Computed values

## Ti3SiC2 in P63/mmc, (20-21) surface
r²SCAN+rVV10 results
specific surface energy: 2.5 J/m2